Simulation summary

We ran SevenNet-l3i5 (machine-learned potential) on the neutral Sb self-interstitial ($\mathrm{Sb_{i}}$) in Sb$_2$Te$_3$ [Pnma, No. 62] (antimony-rich, 40 atoms/cell) (remark: doubtful: it includes the strain energy of another functional's geometry) and found that its defect formation enthalpy ΔH$_f$ is 1.57 eV.
We ran PET-OMat-S (machine-learned potential) on a neutral vacancy on the Re sublattice (VRe) in Cs$_2$ReCl$_6$ [Fm-3m, No. 225] (36 atoms per supercell, pure elements as reference) and found that its defect formation enthalpy ΔH$_f$ is 6.22 eV.